Simulation summary

Y₁₁CrW₁₂O₄₈ in #10 was studied in r²SCAN+U, where its average volume per atom equals 12.8 Å^3/atom. Within r2SCAN, Pt₃Ge in #63 is found to have a theoretical density of 16.80 g/cm³, a signed distance to the hull of all other phases (positive above) of 6 meV per atom, a cohesive energy of the solid of 5.54 eV atom⁻¹ and a density of states at the Fermi energy of 0.39 per eV per atom. Within r2SCAN, CsLiCa₂Re₂O₁₀ in #4 is found to have an average volume per atom of 15.3 Å^3/atom. Within r²SCANh, Ba₁₄AcBi₇In₆O₄₂ in #148 is found to have a theoretical density of 7.68 g/cm³ and a signed distance to the hull of all other phases (positive above) of 8 meV per atom. Within derived from HSE06, and from the study of a defect (r²SCAN, against HSE06's band edges), Mg incorporated on the Sc sublattice (Mg_Sc) in Sc₆WO₁₂ in #148 is found to have a ΔE between dopant acceptor level EA and nearest band edge of 0.97 eV. Interstitial He (Heᵢ) in Th₃SiC in #63 was studied in r2SCAN (remark: in a cell of 20 atoms), where its single-atom helium binding energy in the host equals -1.66 eV and its relaxation volume of one He interstitial equals 8.5 Å3. Within r2SCAN, Mg₃Mn₄ScTi₄O₁₆ in #10 is found to have an average volume per atom of 11.2 Å^3/atom. Within r2SCAN, MgZnMoO₅ in #12 is found to have a net magnetization of 0.00 Bohr magnetons per atom. TiSi₅O₁₂ in #3 was studied in r2SCAN, where its net magnetization equals 0.00 Bohr magnetons per atom. A (110) slab of Li₈Ca in #139 was studied in r2SCAN, where its molecular N₂ adsorption energy (DFT, r2SCAN) equals -2.37 eV. Y2Ga2Sb in R-3m (no spin) was studied in r2SCAN, where its average volume per atom equals 24.4 Å^3/atom. Within r2SCAN, a (010) slab of BeGaAlGeN₄ in #7 is found to have a γ_surf of 2.05 J m-2.